[PET-OMAD-S (machine-learned potential)] In2AlP3 [C2/m], under biaxial strain of +1.5% in the (001) plane: cell volume per atom = 19.6 Å³/atom
[HSE06] PtAl4Ge [P4/mmm]: density of electronic states g(E) within roughly 0.2 eV on either side of the Fermi level = 0.145 states/eV per atom
[LDA] MgCdCo2Ni2In2 [P-4m2], at a pressure of 4 GPa (remark: doubtful): cell volume per atom = 13.4 Å³/atom
[MACE-MPA-0 (machine-learned potential)] Ti4CN [Cmmm]: formation enthalpy = -1.02 eV atom⁻¹
[HSE06] tetragonal WO3 [P4/nmm], +0.75% shear, axes [001] and [100]: calculated band gap = 1.72 eV [observed: unstrained WO3 (phase not stated): band gap = 2.6 eV (direct)]
[MACE-MPA-0 (machine-learned potential)] In2Sb7 [P-31m]: single-crystal elastic constant C11 = 21.80 GPa, single-crystal elastic constant C12 = 16.26 GPa, single-crystal elastic constant C13 = 12.36 GPa, single-crystal elastic constant C33 = 54.81 GPa, single-crystal elastic constant C44 = 2.84 GPa
[r²SCAN+SOC] Y2Pt3PdGa2 [P3m1]: density of electronic states g(E) within roughly 0.2 eV on either side of the Fermi level = 0.491 states/eV per atom
[r2SCAN] Y2Mn3OsSi4 [P-4m2]: cell volume per atom = 16.1 Å³/atom
[PBEsol] Y6N5F [C2/m], under biaxial strain of -2% in the (001) plane: cell volume per atom = 13.9 Å³/atom
[PBEsol] Y4Cu2ZnGa [R-3m] (remark: without LO-TO splitting): highest-frequency Γ mode without LO–TO splitting = 165 1/cm
[HSE06+D3] C10H6Cl2N2S2 [P-1]: length of lattice vector a = 6.326 angstrom, b lattice parameter = 7.548 angstrom, lattice parameter c = 12.49 angstrom, ρ = 1.678 g/cm³, avg. NN distance rNN = 1.298 angstrom, distance from nitrogen to the closest atom in its first coordination shell = 1.292 angstrom
[PBEsol+DMFT] PbVO2H [P4/mmm]: largest screened d-shell local moment in the paramagnetic phase = 1.728 Bohr magnetons, largest instantaneous d-shell moment m_inst = 2.162 Bohr magnetons, quasi-particle mass in units of the bare band mass = 4.924
[r2SCAN] Ti4AgAl5 [P4/mmm], +2.4% strain applied along the [001] axis: R(589 nm) = 51.27 %, index of refraction at 589 nm = 3.100, optical extinction coefficient at a wavelength of 589 nm = 2.939, index of refraction at 193 nm = 1.417, optical extinction coefficient at a wavelength of 193 nm = 2.618
[rev-vdW-DF2] SnPt2Se6 [C2/m], -0.5% strain applied along the [010] axis: electron band mass = 0.37 m_e
[GFN1-xTB (tight binding)] Ga3AlN4 [P3m1], -1.6% strain applied along the [0001] axis: cell volume per atom = 12.7 Å³/atom
[HSE06] TiTe3 [P21/m]: calculated band gap = 0.00 eV